1. hydroxylated monoclinic HfO2(-111), with 2.3 terminal OH and 2.3 bridging OH per nm², surface Hf atom (bonded to 7 O and H; 2.0 Å below the adsorbate-free surface's top heavy atom) beside intact adsorbed trisilylamine, coverage 0.76 per nm²: PBEsol ΔSCF on r2SCAN+rVV10 geometries (remark: its lab check passed, but had no case like this; less sure for a transition metal in a compound) core-level Hf 4f7/2 binding-energy shift (relative to the substrate's own line) 0.16 eV
2. amorphous SiO2 with 4.1 OH per nm², Hf atom (bonded to 4 I, and to 2 O of the surface) of intact adsorbed HfI4, coverage 0.69 per nm²: HSE06 ΔSCF on r2SCAN+rVV10 geometries (remark: not checked against measurements; one small patch, and a learned potential made the glass; the surface is metastable, as it has a lower form; less sure for a transition metal in a compound) core-level Hf 4f7/2 binding-energy shift (relative to Hf bonded to 4 I in gaseous HfI4) -0.94 eV